DFT results

FH4N-I by HSE06 → calculated least direct gap 8.12 eV, calculated band gap with spin-orbit coupling 7.83 eV
Ba2N15Rb in No. 13 by r²SCAN → mean Bader basin volume (Rb) 26.0 Å³, mean Bader basin volume (Ba) 24.6 Å³, mean Bader basin volume (N) 14.1 Å³
Ni6SbTe2 in I4mm by r²SCAN → field gradient Vzz (Sb) -2.34 ×10²¹ V/m², field gradient's asymmetry (Sb) 0.00, quadrupole coupling size (Sb) 30.8 MHz, highest NQR line (Sb) 9.23 MHz
cubic ClNaO3 by r²SCAN → nearest neighbours (Cl–O) 1.50 Å, nearest neighbours (Na–O) 2.40 Å
Y2AgIn8 in P4/mmm by r²SCAN → electrons per atom (filled shells, Y 4d) 2.3, band centre from the Fermi level (filled shells, Y 4d) -2.35 eV, electrons per atom (filled shells, Ag 4d) 9.7, band centre from the Fermi level (filled shells, Ag 4d) -5.89 eV, electrons per atom (filled shells, In 5s) 1.2, band centre from the Fermi level (filled shells, In 5s) -5.61 eV
Fe5O8 in No. 12 by r2SCAN+U → mean Bader basin volume (Fe) 7.8 Å³, mean Bader basin volume (O) 12.7 Å³
Ga6NiRuSr2 in No. 12 by r²SCAN (remark: metallic, and in good metals electrons carry most of the heat) → bulk over shear modulus 2.11, longitudinal sound speed 4.61 km/s, transverse sound speed 2.49 km/s, mean sound speed 2.78 km/s, Debye temperature 302 K, minimum lattice thermal conductivity 0.71 W/(m K)
F6KRu in No. 166 by HSE06 → calculated least direct gap 3.90 eV
CuSbV in No. 139 by r²SCAN → sizes of spin moments (with spin-orbit coupling, V) 1.50 μB
AlB4Cr in No. 71 by r²SCAN → states at the Fermi level per eV per atom of its element (Cr 3d) 0.56, states at the Fermi level per eV per atom of its element (Al 3p) 0.015, states at the Fermi level per eV per atom of its element (B 2p) 0.060
As2GdO2YZn2 in No. 99 by r2SCAN shifted to the HSE06 gap → calculated onset above band gap 0.55 eV, onset of direct absorption at 10 per μm 2.72 eV, direct absorption at 589 nm 0.21 per μm, efficiency of an ideal solar cell 0.5 μm thick by direct absorption 13.6 %
Au3Cu2Pd7 in No. 69 by r²SCAN → absorption of a small sphere in water (400 to 700 nm) 20 μm²/μm³, absorption of a small sphere in water (700 to 1350 nm) 4.2 μm²/μm³
spinel MgO4Rh2 by r²SCAN → mean Bader basin volume (Mg) 5.5 Å³, mean Bader basin volume (Rh) 11.6 Å³, mean Bader basin volume (O) 12.3 Å³
Co2InV in No. 123 by r²SCAN → electrons per atom (filled shells, Co 3d) 7.8, band centre from the Fermi level (filled shells, Co 3d) -2.61 eV, electrons per atom (filled shells, V 3d) 3.9, band centre from the Fermi level (filled shells, V 3d) -2.51 eV, electrons per atom (filled shells, In 5s) 1.1, band centre from the Fermi level (filled shells, In 5s) -6.96 eV
C22H30O4S2Si2 in No. 2 by r2SCAN+rVV10 → volume 9.8 Å³ per atom
RbZnInO3 in P21/m by r2SCAN shifted to the HSE06 gap → refractive index at 589 nm (at 22° from a) 1.82, refractive index at 589 nm (at 41° from c) 1.91, refractive index at 589 nm (along b) 1.93
BO9Tb3W in No. 173 by HSE06 (remark: 4f levels left out) → calculated least direct gap 4.95 eV, calculated band gap with spin-orbit coupling 4.83 eV, calculated least direct gap with spin-orbit coupling 4.88 eV
Li2CoCrS4 in C2/m by r2SCAN shifted to the HSE06 gap → calculated onset above band gap 0.23 eV, onset of direct absorption at 10 per μm 2.30 eV, direct absorption at 589 nm 1.6 per μm, efficiency of an ideal solar cell 0.5 μm thick by direct absorption 18.6 %
GaLiPdTi in No. 216 by r2SCAN+SOC → r2SCAN gap with the coupling 0.91 eV
F6K2MoNa in No. 225 by GW (G0W0@r2SCAN) → calculated least direct gap 6.38 eV, calculated band gap with spin-orbit coupling 6.15 eV, distance between the two spins' valence tops 4.98 eV, distance between the two spins' conduction bottoms 0.14 eV, quasiparticle weight at valence top 0.83, quasiparticle weight at conduction bottom 0.89
La2Pt4Sn3Ti in No. 115 by r²SCAN → states at the Fermi level per eV per atom of its element (La 5d) 0.84, states at the Fermi level per eV per atom of its element (La 4f) 0.095, states at the Fermi level per eV per atom of its element (Ti 3d) 1.06, states at the Fermi level per eV per atom of its element (Pt 5d) 0.28, states at the Fermi level per eV per atom of its element (Sn 5s) 0.032, states at the Fermi level per eV per atom of its element (Sn 5p) 0.42
BiInZr in No. 129 by r2SCAN+rVV10 → mean Bader charge (Zr) 1.06 e, mean Bader charge (In) 0.05 e, mean Bader charge (Bi) -1.11 e
O6TeYb2 in No. 150 by r²SCAN → gap slope with pressure 8.7 meV/GPa, calculated gap slope with log volume -1.24 eV, calculated least direct gap slope with log volume -1.22 eV, log moment slope with log volume 0.02, hydrostatic bulk modulus 143 GPa
CaHgO2 in No. 166 by r²SCAN → elastic constant (C11) 99.9 GPa, elastic constant (C12) 38.5 GPa, elastic constant (C13) 56.5 GPa, elastic constant (C33) 265 GPa, elastic constant (C44) 2.6 GPa, elastic constant (C14) -0.8 GPa